{"compound": "TaBa2S2Se2(100) slab", "space_group": "I4/mmm", "system": "film 4.8 angstroms in thickness", "method": "HSE06 hybrid DFT", "E_vac − EF [eV]": 2.69}
{"compound": "ordered Hf0.75Zr0.25C(110) slab", "space_group": "P4/mmm", "system": "film 4.6 angstroms in thickness", "method": "r2SCAN+rVV10+SOC", "remark": "doubtful: it includes the strain energy of another functional's geometry", "surface energy γ [J/m²]": 2.17}
{"compound": "Fe5B2(100) slab", "space_group": "Cmmm", "system": "film 7.2 angstroms in thickness", "method": "DFT (PBEsol)", "E_vac − EF [eV]": 4.47}
{"compound": "ZrSc3(0001) slab", "space_group": "P63/mmc", "system": "film 5.1 angstroms in thickness", "method": "HSE06 hybrid DFT", "density of electronic states g(E) within roughly 0.2 eV on either side of the Fermi level [states/eV per atom]": 1.232}